Computed values

Q: What does DFT-r2SCAN give for tantalum carbide (TaC) [P6$_3$/mmc, No. 194] (remark: without LO-TO splitting)?
A: The highest optical phonon frequency at Γ is 708 1/cm.

Q: What does DFT-PBEsol give for Ti$_4$Zn$_3$SnO$_{12}$ [Im-3, No. 204]?
A: The unit-cell edge length a is 7.465 Å, the crystal density is 5.576 g cm⁻³ and the mean nearest-neighbour distance is 2.009 Å.

Q: What does PET-MAD-S 1.6 (machine-learned potential) give for Al$_4$Sr [I4/mmm, No. 139] (ε$_{biax}$ = +1.5% in the (110) plane)?
A: The strain energy is 3.372 meV/atom and the half-trace of the in-plane stress tensor (compression negative) is 1.620 GPa.

Task: estimate the DFT-r2SCAN result for TaSbO$_5$ [Pm, No. 6].
Answer: computed energy gap 1.83 eV